crystal & symmetry & case & method & remark & result \\
\hline
BiSb3Te4Se2 & - & sheet & PBE & doubtful & VBM depth below vacuum 5.13 eV \\
SnSi$_{5}$C$_{6}$ & No. 156 & $\mathrm{Al_{Si}}$ center (site 1 of 5), sublattice concentration 1/15 & PBE & doubtful & total spin magnetic moment of the cell 0.251 μB; maximum atom-resolved spin moment 0.037 μB \\
orthorhombic perovskite CdSnO$_{3}$ & - & (001) surface, thickness t = 8.2 Å & PBE & - & VBM depth below vacuum 6.55 eV \\
In$_{2}$GaAl$_{3}$Sb$_{6}$ & No. 8 & - & LDA & - & isotropic shear modulus μ (Hill approximation) 28.84 GPa; isotropic Young's modulus in the Voigt–Reuss–Hill (VRH) scheme 73.20 GPa; Poisson's ratio from the Hill-averaged bulk and shear moduli 0.269; empirical-model Hv 4.354 GPa \\